crystal & space group & case & functional & remark & result \\
\hline
NbSi2 & P6222 & C40 structure, in shear on (0001) along [-12-10], other stresses relaxed & r2SCAN & - & shear modulus (at small strain) 146 GPa \\
AlN (aluminium nitride) & - & substitutional calcium on the aluminum site complexed with substitutional silicon on the aluminum site, energetically preferred configuration in each charge state & HSE06 & not checked against measurements & relaxation volume (charge 0) 8.6 Å³; slope of the formation energy with tensile biaxial strain in the (001) plane (charge 0) -221 meV/%; slope of the formation energy with tensile strain under uniaxial stress along [100] (charge 0, minimum over orientations) -100 meV/%; slope of the formation energy with tensile strain under uniaxial stress along [100] (charge 0, maximum over orientations) -67 meV/% \\
O dangling bond (backed by one Si) with added H near the interface of amorphous SiO2 on monolayer MoS2 & - & distance from interface 1 into the amorphous SiO2: 1.1 Å & HSE06+D3(BJ) & one site in one model; shallow levels aren't counted; a lower structure may be missing & stable charge across the gap of monolayer MoS2 0.00 e \\
bare ruthenium (0001) substrate & - & band of the antisymmetric W-C stretch of C bonded to O and W (one mode per cell) at the reacting site before the step W(CO)5* → W(CO)4* + CO* (earlier: W(CO)6 dissociates at its bond to CO), cell area 1.0 nm² & r2SCAN+rVV10 & such values missed their lab check in r2SCAN+rVV10 & harmonic wavenumber 420 cm-1 \\
freestanding (001)-oriented monoclinic Hf0.5Zr0.5O2 (P21/c) thin film with a thickness of 6 cation layers & - & Hf and Zr in alternate planes, 2×1 cell, bare, doped with 1 Y for Hf and 1 interstitial H per 53 Å² cell, dopants in the second cation layer at the face with the lower vacuum level before doping & r2SCAN+rVV10 & not checked against measurements; includes a move of the H to the surface & mean effective coordination number of Y 6.5; mean bond length of Y 2.256 Å; mean Bader charge of Y 2.24 e; shortest distance from Y to H 4.91 Å; mean change in the bond vectors far from the dopants 0.01 Å \\
monoclinic arsenic(III) selenide & - & substitutional cobalt on the arsenic site, 4e Wyckoff site, 3 Se neighbours, mean distance 2.42 Å & r2SCAN+rVV10 with HSE06 band edges & less sure for a partly filled d or f shell; this method missed its lab check & transition level above valence band (+1/0) 0.23 eV; transition level below conduction band (+1/0) 1.77 eV; transition level above valence band (0/-1) 0.70 eV; transition level below conduction band (0/-1) 1.30 eV \\
defect-free fcc Ir & - & uniaxial tensile strain perpendicular to (331) at 0 K, no Poisson contraction or shear, minimal cell precluding slip, positive in tension & RPBE & - & normal stress (at 18% strain) 41.8 GPa; normal stress (at 18.75% strain) 41.7 GPa; normal stress (at 19.5% strain) 41.5 GPa; normal stress (at 21% strain) 41.1 GPa; normal stress (at 24% strain) 40.2 GPa; normal stress (at 27% strain) 39.3 GPa \\
the gas-phase reaction Hf(CH3)2Cp2 + Si(NH2)4 → Hf(CH3)2(NH2)Cp + Si(NH2)3(cyclo[CHCHCHCHCH]) & - & second reactant: a molecular model of an amino group; surface modeled: silicon nitride & PBE0-D3(BJ)//ωB97X-D3(BJ) & not checked against measurements & reaction enthalpy at 298 K 134.1 kJ/mol \\
rutile (titania) & - & substitutional rhodium on the titanium site, charge +1, spin 1, about Cs symmetry, nucleus: Ti with 6 O at 1.82 to 2.16 Å, 3.66 Å from the atom with the most spin, mean of 2 alike & r2SCAN on HSE06 geometries & hardly checked against measurements for such a metal; in a test radical the isotropic part was over 25% off the all-electron value & isotropic ⁴⁷Ti hyperfine coupling a 0.69 MHz; axial ⁴⁷Ti hyperfine coupling b (A∥ = a + 2b) -0.35 MHz \\
*RuCl3 → *RuCl2 + *Cl on the Al/Ru-terminated RuAl(110) facet & - & - & harmonic transition-state theory on optB88-vdW//rev-vdW-DF2 & the same calculation in rev-vdW-DF2 missed its lab check on barriers & log10 of the forward rate constant in s⁻¹ (200 °C) 11.6; log10 of the forward rate constant in s⁻¹ (300 °C) 11.8; log10 of the forward rate constant in s⁻¹ (400 °C) 11.9; log10 of the backward rate constant in s⁻¹ (300 °C, per site at unit coverages) 7.5 \\
m-zirconium oxide & - & substitutional carbon on the oxygen site complexed with substitutional hafnium on the zirconium site, charge -1, spin 1/2, on the O site with 4 Zr at a mean 2.21 Å, about C1 symmetry, nucleus: Zr with 6 O at 2.06 to 2.33 Å and 1 C at 2.19 Å, 2.19 Å from the atom with the most spin & PBEsol on HSE06 geometries & this charge is never the stable one & quadrupole coupling eQVzz/h of ⁹¹Zr -26.2 MHz; net spin on the atom (in its Voronoi cell) 0.023 electrons \\
second transition state for breaking the Si-O bond between Si(CH3)2(OH) and OSi(OH)3 by H2PO4⁻ ion in water, in a cluster model of a low-k organosilicate & - & 3 further explicit waters, etchant at 1 mol/L, associative path; at this point: H transfer & B3LYP-D4/C-PCM & - & Si-O distance (bond to the leaving group) 1.830 Å; magnitude of the imaginary frequency 467 cm-1 \\
In-Ga-Zn oxide (amorphous, 1:1:4 metal atomic ratio) & - & O atom (bonded to 1 Ga and 2 Zn; 3.72 Å from the defect) at interstitial H (charge -1; as a hydroxyl; nearest metals Ga at 2.5 Å, Zn at 2.6 Å, Zn at 2.6 Å, Zn at 2.9 Å and Ga at 2.9 Å) & LAK on r2SCAN geometries & such values missed their lab check; a learned potential made the glass; it may ionize in a larger cell; metals trap two of the electrons, and in HSE06 such forms are almost never as stable as charge +1 & quadrupole coupling C_Q of ¹⁷O 3.90 MHz \\
a shorted capacitor of monoclinic (P21/c) ZrO2 (001) between Pt(110) electrodes & - & 8 cation planes thick, clamped to the polar phase's lattice, twofold axis a along the polar phase's long axis, fcc Pt strained to fit the film, abrupt single-domain model & r2SCAN+rVV10 & not checked against measurements; the electrode is strained by up to 5.3%; an electrode reconstructed; an electrode reconstructed in the reference capacitor & energy relative to the same capacitor with a polar film -14 meV per formula unit; part of the energy relative to the polar capacitor that comes from the two interfaces and the field 0.15 J/m² \\
gaseous EtCHO & - & name: propanal & G0W0@ωB97X-D3(BJ)//ωB97X-D3(BJ) & not checked against measurements & binding energy of occupied level 10 (counted from the highest, with levels of like energy grouped) 22.2 eV; binding energy of occupied level 11 (counted from the highest, with levels of like energy grouped) 25.3 eV; binding energy of occupied level 12 (counted from the highest, with levels of like energy grouped) 32.5 eV \\
Zn4SeS3 & No. 215 & hydrogen interstitial defect, atomically ordered alloy & HSE06 & - & distance from the H atom to its nearest neighbour, S (charge +1) 1.32 Å \\
interstitial Mo in amorphous ZrO2 & - & charge state 0, ground-state site in each structural model, averaged over models & r2SCAN & not checked against measurements; a learned potential made the glass; an electronic state is unsure & solution energy (against bulk Mo) 2.99 eV; solution energy (against a free Mo atom) -2.63 eV \\
the transition state of the gas-phase reaction HfCp2Cl2 + cyclo[OSiH2OSiH2OSiH2] → Hf(OSiH2OSiH2OSiH2(cyclo[CHCHCHCHCH]))CpCl2 & - & singlet path; second reactant: a molecular model of a siloxane ring of three Si; surface modeled: silica & ωB97X-D3(BJ) & another of the model's groups binds in the highest saddle, which may lie too low & Hf-C distance (breaking bond) 2.55 Å; Hf-C Mayer bond order (breaking bond) 0.71; Si-O distance (breaking bond) 1.79 Å; Si-O Mayer bond order (breaking bond) 0.71; Hf-O distance (forming bond) 2.17 Å; Hf-O Mayer bond order (forming bond) 0.42 \\
PbZrO3 & Pbam & interstitial Pt & r2SCAN & this charge state isn't settled & distance from the Pt atom to its nearest neighbour, O (charge +5) 2.05 Å \\
IrAl3 & No. 194 & self-supporting film (orientation (10-10), thickness 1.94 nm), 16 atomic planes thick, aluminum outermost on each side & PBEsol + non-self-consistent spin-orbit coupling on rescaled r2SCAN geometries & partly reconstructed from the ideal cut & density of states at the Fermi level 0.191 states/(eV atom) \\
C (carbon) & No. 227 & O substituting for C at an undissociated 60° dislocation, Burgers vector 1/2⟨110⟩, line along ⟨110⟩, glide plane (111), core structure: glide set, with a 5/7 ring and its core atoms paired along the line, one defect per 10.1 Å of line & HSE06 on r2SCAN geometries & not checked against measurements & transition level above the bulk valence band (0/-1, in the bulk) 4.11 eV; transition level above the bulk valence band (-1/-2, in the bulk) 5.13 eV \\
Be-doped GaSb (F-43m, 5.5×10²⁰ cm⁻³, 3.12% of Ga sites substituted) & - & ordered doping with neutral centers, lattice parameters constrained to undoped r2SCAN+rVV10 values, excluding spin-orbit coupling & TASK on r2SCAN geometries & not checked against measurements & band velocity relative to the undoped band's (corrected for the array's band folding, at the Fermi surface) 0.99; spectral weight kept by the unfolded band (at the Fermi surface) 99 %; share of the band on Be (at the Fermi surface) 0.5 %; share of the band on the replaced atom before doping (at the Fermi surface) 0.7 % \\
4H-SiC & P63mc & interstitial Ru, 4H polytype, charge -1, spin 1/2, about C1 symmetry, nucleus: C with 3 Si at 1.76 to 1.95 Å and 1 Ru at 2.00 Å, 2.0 Å from the atom with the most spin & DD-PBE0 on HSE06 geometries & - & isotropic ¹³C hyperfine coupling a 30.5 MHz; axial ¹³C hyperfine coupling b (A∥ = a + 2b) 26.6 MHz; net spin on the atom (in its Voronoi cell) 0.285 electrons \\
*CH2C(O)CHC(CH2)O + *O → *CH2C(O)CHC(CH)O + *OH on Pt(111) & - & - & harmonic transition-state theory on RPBE//rev-vdW-DF2 & - & log10 of the forward rate constant in s⁻¹ (200 °C, per site at unit coverages) -2.9; log10 of the forward rate constant in s⁻¹ (300 °C, per site at unit coverages) -0.1; log10 of the forward rate constant in s⁻¹ (400 °C, per site at unit coverages) 1.9; log10 of the backward rate constant in s⁻¹ (300 °C, per site at unit coverages) -2.0 \\
monoclinic hafnium dioxide & No. 14 & titanium interstitial defect & HSE06 & a lower state may be missing; less sure for a partly filled d or f shell; a charge may not be stable; the host's gap may be too narrow; this method missed its lab check & transition level below conduction band (-1/-2) 0.21 eV \\
gaseous ZnMe2(NMe3) & - & name: dimethyl(trimethylamine)zinc & binary-encounter-Bethe (BEB) theory on G0W0 levels//ωB97X-D3(BJ) & not checked against measurements & electron energy at the peak of the ionization cross section 78 eV \\
the aqueous cleavage of the Mo-O bond of MoO2(OH)-OMoO2OH (a cluster model of MoO3) by HF2⁻ with NH4⁺ & - & 3 further explicit waters, etchant at 1 mol/L, its parts already together, a path on which the metal first binds the new group & r2SCAN-D4/SMD//B3LYP-D4 & this method missed its lab check; a lower path may exist; the metal has fewer neighbors than in many solids, so may react far more easily than its film; the metal may hold too few waters; ωB97M-V's barriers on metals are below measured ones; forms with a further bridge, which can be much lower, were left out & Gibbs energy barrier at 25 °C (largest rise from the reactants or any minimum reached first) 28.6 kJ/mol; log10 of the Eyring rate per bond in s⁻¹ (25 °C, 1 mol/L of preassociated etchant) 7.8 \\
V_O–N pair near the monoclinic HfO2(001)/amorphous SiO2 heterointerface & - & 5.9 Å from interface 1 in m-HfO2 & TASK & one site in one model; a metastable level in HSE06; the same calculation in HSE06 missed its lab check & transition level above valence band of monoclinic HfO2 (+1/0) 1.32 eV; transition level above valence band of monoclinic HfO2 (0/-1) 1.39 eV \\
amorphous Ga-Zn oxide (Ga:Zn = 1:1) & - & O atom (neighbours Ga at 1.88 Å (which has 4 O), Zn at 1.93 Å (4 O), Ga at 1.96 Å (5 O)), defect-free, quenched sample 1, 1 eV broadening, energy scale calibrated to ZnO's measured peak & r2SCAN with half a core hole & such values missed their lab check; a learned potential made the glass & peak energy of the O K-edge absorption (5th of 5 peaks) 546.6 eV \\
Mo (molybdenum) & No. 229 & kink in the [-111]-directed step bounding the (211) terrace, from the unreconstructed (15 7 10) vicinal surface, kink spacing 8.1 Å, terrace width 11.6 Å & PBEsol & not checked against measurements; not converged with the slab's thickness or the k-mesh; depends on the convention for the step's length, here its perpendicular projection & kink formation energy (of one of its two sorts of kink) 219 meV \\
[SiO(C7H4O3)(OH)2]²⁻ in aqueous solution & - & tetrahedral, singlet, ligand bound by 1 phenolic O; ligand, in any protonation state: salicylate & ωB97M-V/SMD//B3LYP-D4 with no outer waters & - & intrinsic atomic orbital charge on Si 1.85 e; intrinsic atomic orbital charge on the salicylate ligand -1.48 e; mean intrinsic atomic orbital charge per hydroxide ligand -0.57 e; intrinsic atomic orbital charge on the oxo ligand -1.23 e; intrinsic atomic orbital charge on the most positive H 0.408 e \\
InN(0001) with H background coverage around the reaction site & - & reaction NH3(g) + C2H5* → NH2* + C2H6(g) (exchange with a surface group; the molecule's H atom bonds to the surface group's C atom, and the rest of the molecule stays on the surface) at a surface In atom, H on 3 of every 4 surface atoms, including a neighbouring In, 1.30 nm² slab cell & ωB97M-V//r2SCAN+rVV10 & not checked against measurements & adsorption energy before reaction (negative if bound) -1.65 eV; reaction energy (from the separated reactants to the separated products) -0.70 eV; reaction energy (from the separated reactants to the adsorbed products, before desorption) -0.63 eV \\